hexagonal Ti (P63/mmc, No. 194), P randomly substituted for Ti, 3.1 per 100 lattice sites | DFT-PBEsol | typical nearest-neighbour P–P separation 3.99 Å | typical dNN(P→Ti) 2.68 Å | typical nearest-neighbour Ti–Ti separation 2.79 Å
cubic Rh (Fm-3m, No. 225), P randomly substituted for Rh, 5.8 per 100 lattice sites | DFT-PBEsol | typical nearest-neighbour P–P separation 3.69 Å | typical dNN(P→Rh) 2.44 Å | typical nearest-neighbour Rh–Rh separation 2.63 Å
cubic Cu (Fm-3m, No. 225), P randomly substituted for Cu, 12.0 per 100 lattice sites | DFT-PBEsol | typical nearest-neighbour P–P separation 3.01 Å | typical dNN(P→Cu) 2.37 Å | typical nearest-neighbour Cu–Cu separation 2.49 Å
Mo (Im-3m), randomly placed P atoms on Mo sites, 12.0 per 100 lattice sites | DFT-PBEsol | typical nearest-neighbour P–P separation 3.16 Å | typical dNN(P→Mo) 2.53 Å | typical nearest-neighbour Mo–Mo separation 2.65 Å